With r²SCAN+D3(BJ), we obtain for the neutral Sc vacancy (VSc) in MgSc2InN in P4/mmm (30-atom supercell, referenced to the pure elements) an E_form of 3.56 eV. With DFT (PBEsol), we obtain for a neutral Yb vacancy in YbRh2 in Fd-3m (24-atom cell) an average outward displacement of the defect's nearest neighbors of -0.037 Å and a largest atomic shift in the host crystal of 0.305 Å.